First-principles data

With DFT (r2SCAN), we obtain for BaTiTa2O8 (C2/m) (remark: doubtful) an electron effective mass of 1.69 m₀.
With BEEF-vdW, we obtain for WMo2STe4Se (Cm) (remark: doubtful) an electron effective mass of 0.75 m₀.
Calculations on MgCdZn2S4 (P-42m, no. 111) with mBEEF yield an electron effective mass of 0.23 m₀.
Calculations on Mg4N2BrI (R-3m) with TM yield an electron effective mass of 0.19 m₀.
Calculations on Rb2PbZnF6 (Fm-3m, no. 225) with DFT (PBEsol) yield an electron effective mass of 0.70 m₀.
With hybrid DFT (HSE06), we obtain for Rb2TiBr4I2 (C2/m, no. 12) (remark: doubtful) an electron effective mass of 2.07 m₀.
With DFT (r2SCAN), we obtain for Al2GeSe (I-42d) an electron effective mass of 0.35 m₀.
With LAK, we obtain for LiAgAlGaS4 (I-4, no. 82) an electron effective mass of 0.33 m₀.
Calculations on GaAl2BAs4 (R3m, no. 160) with HSE12 yield an electron effective mass of 0.14 m₀.
Calculations on Cs4Au2PAs (Amm2, no. 38) with DFT (PBEsol) yield an electron effective mass of 0.38 m₀.
With r2SCAN+rVV10, we obtain for BaAuH3 (R3m, no. 160) an electron effective mass of 0.31 m₀.
Calculations on CaMgRb2I6 (Pm, no. 6) with r2SCAN+rVV10 yield an electron effective mass of 0.45 m₀.
With rVV10, we obtain for Hg3As2Cl2 (P-1, no. 2) an electron effective mass of 0.26 m₀.
With DFT-LDA, we obtain for Mg3CdAt8 (I-42m) an electron effective mass of 0.15 m₀.
With AM05, we obtain for BaPtSeO6 (P312, no. 149) an electron effective mass of 1.09 m₀.
Calculations on MgY2SnN4 (I-42m) with N12 yield an electron effective mass of 0.27 m₀.
With mBEEF, we obtain for NaCa2AsO (P4/mmm, no. 123) an electron effective mass of 0.29 m₀.
Calculations on BeMg2Zn2Te5 (R3m, no. 160) with DFT (PBEsol) yield an electron effective mass of 0.13 m₀.
Calculations on SrGe2Br6 (C2/m, no. 12) with SCAN yield an electron effective mass of 0.62 m₀.
With hybrid DFT (HSE06), we obtain for Na3Ag2F4Br (Cm, no. 8) an electron effective mass of 0.48 m₀.
Calculations on MgPb3Ga4O10 (P1, no. 1) with MS-B86bl (remark: doubtful) yield an electron effective mass of 0.99 m₀.
With MS2, we obtain for SrAg2Te2 (P-3m1, no. 164) an electron effective mass of 0.12 m₀.
With r2SCAN+D3(BJ), we obtain for Si2MoWO10 (P-1) (remark: doubtful) an electron effective mass of 1.14 m₀.
With r2SCAN+D3(BJ), we obtain for BaSrSe2O8 (R-3, no. 148) an electron effective mass of 0.55 m₀.